DFT results

compound & space group & functional & result \\
\hline
copper zinc indium sulfide (Cu$_2$ZnIn$_2$S$_5$) & #8 & DFT-r2SCAN & mean distance from S to its 4 nearest neighbours 2.389 Å \\
S$_4$SbSc$_4$ & #12 & DFT-r2SCAN & mean distance from S to its 4 nearest neighbours 2.611 Å \\
Mg$_2$O$_2$S$_3$Zn$_3$ & #1 & DFT-HSE06 & mean distance from S to its 4 nearest neighbours 2.372 Å \\
ordered CdSe0.125S0.125Te0.75 & Pm & DFT-PBEsol & mean distance from S to its 4 nearest neighbours 2.605 Å; mean distance from Se to its 4 nearest neighbours 2.696 Å \\
Sr2Ag2TeSBr2 & Imma & DFT-HSE06 & mean distance from S to its 4 nearest neighbours 2.690 Å \\
Ag4Hg2Sn2Se3S5 & P1 & DFT-r2SCAN & mean distance from S to its 4 nearest neighbours 2.528 Å \\
BeHg$_3$S$_3$Te & #38 & DFT-r2SCAN & mean distance from S to its 4 nearest neighbours 2.503 Å \\
Os$_4$S$_3$Sb$_4$Te & #1 & DFT-HSE06 & mean distance from S to its 4 nearest neighbours 2.450 Å \\